DFT results

When the (11-20) facet of rhombohedral Cu6Al (R-3m, rhombohedral) (5.2 Å thick) is calculated with DFT-r2SCAN, the mean NN distance is 2.440 angstrom, the film thickness measured between the outermost atomic centers is 4.212 angstrom and the shortest interatomic distance is 2.428 angstrom. When the (010) facet of monoclinic Ba2ThCu2S5 (C2/m, monoclinic) (8.1 Å thick) is calculated with DFT-HSE06, the mean NN distance is 2.497 angstrom, the film thickness measured between the outermost atomic centers is 7.039 angstrom and the shortest interatomic distance is 2.225 angstrom. We ran DFT-PBEsol on the (10-11) facet of hexagonal TiNi6Ge6 (P6/mmm, hexagonal) (3.8 Å thick) and found that its mean NN distance is 2.304 angstrom, its film thickness measured between the outermost atomic centers is 4.175 angstrom and its shortest interatomic distance is 2.229 angstrom. We ran DFT-HSE06 on the (010) facet of β-AgGaO2 (3.5 Å thick) and found that its mean NN distance is 1.862 angstrom, its film thickness measured between the outermost atomic centers is 2.728 angstrom and its shortest interatomic distance is 1.760 angstrom.